## the aqueous cleavage of the Si-O bond of Si(CH=CH2)(CH3)2-OSiH3 (a cluster model of a silylated oxide or low-k film) by HF with H3O⁺, 3 further explicit waters, etchant at 1 mol/L, its parts already together, direct path with no adduct
ωB97M-V/C-PCM//B3LYP-D4 results
remark: this method missed its lab check
Δ‡G at 25 °C (greatest increase from the reactants or any preceding local minimum): 83.0 kJ mol⁻¹
log₁₀(k_TST/s⁻¹) per bond (25 °C, [preassociated etchant] = 1 M): -1.7

## silicon–hydrogen bond cleavage by the OH⁻ ion in water for silicon modeled as a SiH(SiH3)(OH)-H cluster, 3 further explicit waters, etchant at 1 mol/L, an alternative to the lowest path found, associative path
LC-ωPBE-D3(BJ)/SMD//B3LYP-D4 results
remark: this method missed its lab check
Δ‡G at 25 °C (greatest increase from the reactants or any preceding local minimum): 52.9 kJ mol⁻¹